According to PBEsol on r2SCAN geometries, Ni dissolved in TaN in #189 (chemical potentials bounded by the elemental phases or spontaneous vacancy formation, competing compounds not considered) (remark: the same calculation in r2SCAN missed its lab check; may not be converged with the cell's size; this route is in doubt) has an equilibrium Ea for Ta-vacancy-assisted diffusion from the ground-state site, Ta-rich of 6.34 eV and an equilibrium Ea for Ta-vacancy-assisted diffusion from the ground-state site, N-rich of 3.65 eV.
According to optB86b-vdW on r2SCAN geometries, Ga dissolved in Ta2N in #162 (chemical potentials bounded by the elemental phases or spontaneous vacancy formation, competing compounds not considered) (remark: the same calculation in r2SCAN missed its lab check) has an equilibrium Ea for Ta-vacancy-assisted diffusion from the ground-state site, Ta-rich of 5.82 eV and an equilibrium Ea for Ta-vacancy-assisted diffusion from the ground-state site, N-rich of 4.28 eV.